According to hybrid DFT (HSE06), a 2D form of Pt3S3Te2Se has a calculated band gap of 1.82 eV.

According to HSE06@PBE, h-BN (space group P63/mmc) (-1% biaxial strain in the (0001) plane) has a calculated band gap of 4.89 eV. When unstrained BN (hexagonal, P63/mmc) is measured, the band gap is 6.4 eV (approximate).

At the r2SCAN+rVV10 level, alpha-gallium sesquioxide (space group R-3c) (+1.5% uniaxial strain along [1-100], other dimensions held) shows a calculated band gap of 3.21 eV. In the lab, unstrained Ga2O3 (α, corundum, R-3c) shows a band gap of 5.1 eV.

At the optB86b-vdW level, Ti4IrNi3Si4 (space group Pm) shows a calculated band gap of 0.00 eV.

At the DFT (PBE) level, HfTiN2 (space group Pmmn) (-1.5% biaxial strain in the (001) plane) shows a calculated band gap of 0.00 eV.

At the DFT (PBEsol) level, Al2InSc3N6 (space group Amm2) (on the lattice of Sc3GaAl2N6) shows a calculated band gap of 1.66 eV.

At the HSE06@PBE level, Ta2AgLiO6 (space group R32) (+1.5% biaxial strain in the (0001) plane) shows a calculated band gap of 3.96 eV.

At the HSE06@PBE level, GaAlN2 (space group P3m1) (+1.2% uniaxial strain along [1-100]) shows a calculated band gap of 3.81 eV.

At the HSE06@PBE level, MgZrCSe (space group P3m1) shows a calculated band gap of 1.74 eV.

At the hybrid DFT (HSE06) level, PdWS3Se (space group P3m1) (at 4.5 GPa) shows a calculated band gap of 0.00 eV.

At the HSE06@PBE level, Li6NBr3 (space group I4/m) (started as I4/m) shows a calculated band gap of 3.36 eV.

According to hybrid DFT (HSE06), Hf2Sn2S7Te (space group Cm) has a calculated band gap of 0.55 eV.